First-principles data

At the r2SCAN level, the strontium indium gallium oxide Sr2InGaO5 [Cmc2_1] shows a single-crystal elastic constant C44 of 58.0 GPa, a single-crystal elastic constant C55 of 54.2 GPa and a single-crystal elastic constant C66 of 68.7 GPa.
According to r2SCAN, intermetallic Ta3Mo2Au [P4/mmm] has a single-crystal elastic constant C11 of 349 GPa, a single-crystal elastic constant C12 of 179 GPa, a single-crystal elastic constant C13 of 165 GPa, a single-crystal elastic constant C33 of 308 GPa, a single-crystal elastic constant C44 of 55.1 GPa and a single-crystal elastic constant C66 of 47.8 GPa.
According to r2SCAN, intermetallic DyMn2 [Cmcm] has a single-crystal elastic constant C11 of 120 GPa, a single-crystal elastic constant C12 of 29.0 GPa, a single-crystal elastic constant C13 of 15.2 GPa, a single-crystal elastic constant C22 of 103 GPa, a single-crystal elastic constant C23 of 26.9 GPa and a single-crystal elastic constant C33 of 125 GPa.
At the r2SCAN level, intermetallic La14MgAl [P4/mmm] shows a single-crystal elastic constant C11 of 56.3 GPa, a single-crystal elastic constant C12 of 8.5 GPa, a single-crystal elastic constant C13 of 19.8 GPa, a single-crystal elastic constant C33 of 38.6 GPa, a single-crystal elastic constant C44 of 21.8 GPa and a single-crystal elastic constant C66 of 11.6 GPa.
At the r2SCAN level, intermetallic VCo5Ga2 [I4/mmm] shows a single-crystal elastic constant C11 of 321 GPa, a single-crystal elastic constant C12 of 60.1 GPa, a single-crystal elastic constant C13 of 137 GPa, a single-crystal elastic constant C33 of 263 GPa, a single-crystal elastic constant C44 of 128 GPa and a single-crystal elastic constant C66 of 52.5 GPa.
At the r2SCAN level, intermetallic YSc2Rh [Pnma] shows a single-crystal elastic constant C44 of 5.5 GPa, a single-crystal elastic constant C55 of 33.6 GPa and a single-crystal elastic constant C66 of 34.0 GPa.
According to r2SCAN, OSrTeZn [P6_3mc] has a single-crystal elastic constant C11 of 102 GPa, a single-crystal elastic constant C12 of 44.6 GPa, a single-crystal elastic constant C13 of 26.8 GPa, a single-crystal elastic constant C33 of 75.8 GPa and a single-crystal elastic constant C44 of 24.0 GPa.
At the r2SCAN level, the hafnium gold silicide HfAuSi [C2/m] shows a single-crystal elastic constant C11 of 257 GPa, a single-crystal elastic constant C12 of 120 GPa, a single-crystal elastic constant C13 of 111 GPa, a single-crystal elastic constant C22 of 243 GPa, a single-crystal elastic constant C23 of 146 GPa and a single-crystal elastic constant C33 of 229 GPa.
According to r²SCAN+rVV10, C26H26O8 [P-1] has a single-crystal elastic constant C11 of 22.4 GPa, a single-crystal elastic constant C12 of 10.6 GPa, a single-crystal elastic constant C13 of 7.4 GPa, a single-crystal elastic constant C22 of 32.5 GPa, a single-crystal elastic constant C23 of 6.0 GPa and a single-crystal elastic constant C33 of 22.6 GPa.
According to r2SCAN, Pd5Pt4Ga4 [I4/m] has a single-crystal elastic constant C16 of 10.8 GPa.
At the r2SCAN level, the indium sulfide In5S7 [C2/m] shows a single-crystal elastic constant C44 of 9.1 GPa, a single-crystal elastic constant C55 of 22.1 GPa, a single-crystal elastic constant C66 of 34.3 GPa, a single-crystal elastic constant C15 of -26.3 GPa, a single-crystal elastic constant C25 of -10.8 GPa and a single-crystal elastic constant C35 of -15.1 GPa.
According to r2SCAN, intermetallic Ti4TaRh5 [P4/mmm] has a single-crystal elastic constant C11 of 335 GPa, a single-crystal elastic constant C12 of 125 GPa, a single-crystal elastic constant C13 of 170 GPa, a single-crystal elastic constant C33 of 312 GPa, a single-crystal elastic constant C44 of 66.2 GPa and a single-crystal elastic constant C66 of 50.5 GPa.